First-principles data

ZrNbN2 [P-6m2, hexagonal], (0001)-plane biaxial strain: +0.5%; GGA-PBEsol; perpendicular strain ε_⊥ along the (0001) normal: -0.273 %
Na6PBi [R-3m], +1.2% biaxial strain in the (0001) plane; GGA-PBEsol; perpendicular strain ε_⊥ along the (0001) normal: -0.164 %
La2FeAlO6 [R-3, rhombohedral], (0001)-plane biaxial strain: -0.75%; GGA-PBE (remark: not the ground state); perpendicular strain ε_⊥ along the (0001) normal: 0.485 %
WMoS2Se2 [P-6m2, hexagonal], (0001)-plane biaxial strain: -3%; PBE+D3(BJ); perpendicular strain ε_⊥ along the (0001) normal: 1.109 %
MgI2O6 [P3, trigonal], (0001)-plane biaxial strain: -0.8%; PBE+D3(BJ); perpendicular strain ε_⊥ along the (0001) normal: 1.063 %
NiPt [R-3m, rhombohedral], (0001)-plane biaxial strain: +2%; GGA-PBE; perpendicular strain ε_⊥ along the (0001) normal: -1.495 %
Hf2SSe3 [P3m1], -1% biaxial strain in the (0001) plane; PBE+D3(BJ); perpendicular strain ε_⊥ along the (0001) normal: 0.380 %
barium manganite (BaMnO3) [R3m, rhombohedral], (0001)-plane biaxial strain: +1.5%; r²SCAN; perpendicular strain ε_⊥ along the (0001) normal: -0.553 %